DFT results

According to r²SCAN+rVV10, a Cl atom (bonded to Si; one of 2 alike) of intact adsorbed SiH2Cl2 on clean NiAl(110) surface (at a coverage of 1.08/nm²) (remark: partly dissociated, with a bond stretched by over 18%) has a Cl–Si bond length of 2.08 Å and a perpendicular height above the outermost heavy atom of the adsorbate-free substrate of 3.1 Å. According to r²SCAN+rVV10, a Cl atom (in Cl3Si; bonded to Si, and to Ir of the surface) of reacted SiCl4 (split into Cl3Si (on Ir and O) and Cl (on Ir)) on (2×2)-O_fcc/Ir(111) at θ_O = 0.25 (at a coverage of 0.98/nm²) (remark: other products may be lower) has a Cl–Si bond length of 2.13 Å, a Cl–Ir bond length to the surface of 2.51 Å and a perpendicular height above the outermost heavy atom of the adsorbate-free substrate of 1.3 Å. According to r²SCAN+rVV10, a Cl atom (bonded to Si of the surface) of reacted BCl3 (split into BCl2 (on O) and Cl (on Si)) on dried amorphous SiO2, with strained, exposed Si and 1.4 free OH per nm² (coverage 0.69 per nm²) (remark: one small patch, and a learned potential made the glass; the surface is metastable, as it has a lower form; other products may be lower) has a Cl–Si bond length to the surface of 2.03 Å and a perpendicular height above the outermost heavy atom of the adsorbate-free substrate of 0.3 Å.